DFT results

Task: estimate the r2SCAN+rVV10 result for fcc copper (111)/hexagonal lithium arsenide (10-10), fit 2 (remark: this method failed a lab check: work of separation).
Answer: work of separation 1.11 J/m²

Task: estimate the r2SCAN+rVV10 result for body-centered cubic lithium (110)/α-Ti<sub>3</sub>AlC<sub>2</sub> (0001).
Answer: work of separation 2.01 J/m², shortest distance across 2.79 Å and contact potential -1.58 eV

Q: What does r2SCAN+rVV10 give for hexagonal tungsten mononitride (0001)/tetragonal tungsten disilicide (110), fit 3?
A: The work of separation is 5.62 J/m², the shortest distance across is 2.45 Å and the contact potential is 0.964 eV.

Task: estimate the r2SCAN+rVV10 result for A15 trichromium silicide (100)/cubic zirconium nitride (100).
Answer: work of separation 3.81 J/m², shortest distance across 1.98 Å and contact potential 1.98 eV

Task: estimate the r2SCAN+rVV10 result for tetragonal Nb<sub>4</sub>N<sub>5</sub> (001)/cubic titanium nitride (100).
Answer: work of separation 3.31 J/m², shortest distance across 2.11 Å and contact potential 0.176 eV

Task: estimate the r2SCAN+rVV10 result for hexagonal manganese telluride (11-20)/β-CdUO<sub>4</sub> (010).
Answer: work of separation 0.687 J/m², shortest distance across 2.03 Å and interface dipole 0.0294 eV

Q: What does r2SCAN+rVV10 give for orthorhombic CaNb<sub>2</sub>O<sub>4</sub> (010)/tetragonal RbAgO (101)?
A: The work of separation is 1.61 J/m², the shortest distance across is 2.24 Å and the interface dipole is 0.314 eV.

Q: What does r2SCAN+rVV10 give for P4/nmm PbClF(001) on I4/mmm Ca4Sb2O(001)?
A: The work of separation is 0.475 J/m², the shortest distance across is 2.84 Å and the interface dipole is 0.566 eV.

Task: estimate the r2SCAN+rVV10 result for body-centered cubic lithium (110)/orthorhombic Ru<sub>2</sub>Si (010).
Answer: work of separation 2.27 J/m², shortest distance across 2.56 Å and contact potential -1.62 eV

Task: estimate the r2SCAN+rVV10 result for face-centered cubic platinum (110)/orthorhombic perovskite yttrium scandate (001), fit 2 (remark: this method failed a lab check: work of separation).
Answer: work of separation 1.96 J/m²

Q: What does r2SCAN+rVV10 give for Im-3m Nb(110) on Fd-3m ZnAl2O4(110) (remark: this method failed a lab check: work of separation)?
A: The work of separation is 2.30 J/m².

Q: What does r2SCAN+rVV10 give for AgMg (110) on a N-ended ε-Fe2N-type ditantalum nitride (−12−11) substrate?
A: The work of separation is 2.02 J/m², the work of adhesion (at most twice the metal's surface energy) is 2.02 J/m², the contact angle is 31.7 degrees and the spacing is 1.59 Å.

Q: What does r2SCAN+rVV10 give for body-centered cubic tantalum (100)/sillenite-type bismuth silicon oxide (100), fit 3 (remark: this method failed a lab check: work of separation)?
A: The work of separation is 3.79 J/m².

Q: What does r2SCAN+rVV10 give for hexagonal titanium diboride (10-11)/hexagonal nickel arsenide (10-10)?
A: The work of separation is 2.03 J/m², the shortest distance across is 2.04 Å and the contact potential is -0.465 eV.

Q: What does r2SCAN+rVV10 give for monoclinic hafnium tritelluride (001)/fcc copper (110), fit 4?
A: The work of separation is 1.30 J/m², the shortest distance across is 2.51 Å and the contact potential is 0.456 eV.

Task: estimate the r2SCAN+rVV10 result for Fd-3m LuRh2(100) on R-3m LiPb(11-20).
Answer: work of separation 2.25 J/m², shortest distance across 2.58 Å and contact potential 0.592 eV